Simulation summary

At the r²SCAN + SOC level, calcium zirconium chloride (CaZrCl6) [C2/m] shows a spin splitting ΔEVB of 0.00 meV, an α (VB spin splitting) of 0.00 eV Å, a spin splitting of the conduction band of 0.00 meV and a CB spin-splitting coefficient α of 0.00 eV Å.

At the r²SCAN + SOC level, Cd4SiSe6 [Cc] shows a spin splitting ΔEVB of 6 meV, an α (VB spin splitting) of 0.13 eV Å and a spin splitting of the conduction band of 0.00 meV.

According to r²SCAN + SOC, Cs2AgRhBr6 [Fm-3m] has a spin splitting ΔEVB of 0.00 meV, an α (VB spin splitting) of 0.00 eV Å, a spin splitting of the conduction band of 0.00 meV and a CB spin-splitting coefficient α of 0.00 eV Å.

According to r²SCAN + SOC, Cs2Bi2Al2O7 [P-3m1] has a spin splitting ΔEVB of 0.00 meV, an α (VB spin splitting) of 0.00 eV Å, a spin splitting of the conduction band of 0.00 meV and a CB spin-splitting coefficient α of 0.00 eV Å.

According to r²SCAN + SOC, PdSeO4 [C2/c] has a spin splitting ΔEVB of 0.00 meV, an α (VB spin splitting) of 0.00 eV Å, a spin splitting of the conduction band of 0.00 meV and a CB spin-splitting coefficient α of 0.00 eV Å.

According to r²SCAN + SOC, PtSiP [P21] has a spin splitting ΔEVB of 41 meV and a spin splitting of the conduction band of 80 meV.

According to r²SCAN + SOC, strontium zinc oxide [R-3m] has a spin splitting ΔEVB of 0.00 meV, an α (VB spin splitting) of 0.00 eV Å, a spin splitting of the conduction band of 0.00 meV and a CB spin-splitting coefficient α of 0.00 eV Å.

According to r²SCAN + SOC, ScPSe4 [P-1] has a spin splitting ΔEVB of 0.00 meV, an α (VB spin splitting) of 0.00 eV Å, a spin splitting of the conduction band of 0.00 meV and a CB spin-splitting coefficient α of 0.00 eV Å.

According to r²SCAN + SOC, magnesium zinc oxide (MgZn7O8) [P3m1] has a spin splitting ΔEVB of 0.00 meV and a spin splitting of the conduction band of 0.00 meV.

At the r²SCAN + SOC level, C17H11N3O3 [P2_1] shows a spin splitting ΔEVB of 0.00 meV and a spin splitting of the conduction band of 0.00 meV.

According to r²SCAN + SOC, Au2Cs6BrCl3 [C2/m] has a spin splitting ΔEVB of 0.00 meV, an α (VB spin splitting) of 0.00 eV Å, a spin splitting of the conduction band of 0.00 meV and a CB spin-splitting coefficient α of 0.00 eV Å.

According to r²SCAN + SOC, rubidium lanthanum cerium oxide (Rb2La2CeO6) [C2/m] has a spin splitting ΔEVB of 0.00 meV, an α (VB spin splitting) of 0.00 eV Å, a spin splitting of the conduction band of 0.00 meV and a CB spin-splitting coefficient α of 0.00 eV Å.

According to r²SCAN + SOC, Ba2GeTe3 [C2/c] has a spin splitting ΔEVB of 0.00 meV, an α (VB spin splitting) of 0.00 eV Å, a spin splitting of the conduction band of 0.00 meV and a CB spin-splitting coefficient α of 0.00 eV Å.

According to r²SCAN + SOC, C14H10CdN6O6 [C2/c] has a spin splitting ΔEVB of 0.00 meV, an α (VB spin splitting) of 0.00 eV Å, a spin splitting of the conduction band of 0.00 meV and a CB spin-splitting coefficient α of 0.00 eV Å.

According to r²SCAN + SOC, γ-silver sulfide iodide has a spin splitting ΔEVB of 220 meV, a spin splitting of the conduction band of 0.00 meV and a CB spin-splitting coefficient α of 0.08 eV Å.

According to r²SCAN + SOC, Cs3AuO [P63/mmc] has a spin splitting ΔEVB of 0.00 meV, an α (VB spin splitting) of 0.00 eV Å, a spin splitting of the conduction band of 0.00 meV and a CB spin-splitting coefficient α of 0.00 eV Å.

According to r²SCAN + SOC, cadmium aluminum molybdenum oxide (Cd4Al6MoO16) [I-43m] has a spin splitting ΔEVB of 0.00 meV and a spin splitting of the conduction band of 0.00 meV.

According to r²SCAN + SOC, KAgCeBr6 [P-31c] has a spin splitting ΔEVB of 0.00 meV, an α (VB spin splitting) of 0.00 eV Å, a spin splitting of the conduction band of 0.00 meV and a CB spin-splitting coefficient α of 0.00 eV Å.

At the r²SCAN + SOC level, MgCd2O3 [Cmc21] shows a spin splitting ΔEVB of 0.00 meV and a spin splitting of the conduction band of 0.00 meV.

According to r²SCAN + SOC, K2ZnCr2O8·2H2O [C2/c] has a spin splitting ΔEVB of 0.00 meV, an α (VB spin splitting) of 0.00 eV Å, a spin splitting of the conduction band of 0.00 meV and a CB spin-splitting coefficient α of 0.00 eV Å.

According to r²SCAN + SOC, Sc3GaO6 [R-3] has a spin splitting ΔEVB of 0.00 meV, an α (VB spin splitting) of 0.00 eV Å, a spin splitting of the conduction band of 0.00 meV and a CB spin-splitting coefficient α of 0.00 eV Å.

At the r²SCAN + SOC level, potassium hexachlorotellurate [P2_1/c] shows a spin splitting ΔEVB of 0.00 meV, an α (VB spin splitting) of 0.00 eV Å, a spin splitting of the conduction band of 0.00 meV and a CB spin-splitting coefficient α of 0.00 eV Å.

According to r²SCAN + SOC, ilmenite-type CuVO3 [R-3] has a spin splitting ΔEVB of 0.00 meV, an α (VB spin splitting) of 0.00 eV Å, a spin splitting of the conduction band of 0.00 meV and a CB spin-splitting coefficient α of 0.00 eV Å.

According to r²SCAN + SOC, Nb3Sb3O13 [Cm] has a spin splitting ΔEVB of 0.00 meV, an α (VB spin splitting) of 0.10 eV Å, a spin splitting of the conduction band of 18 meV and a CB spin-splitting coefficient α of 0.14 eV Å.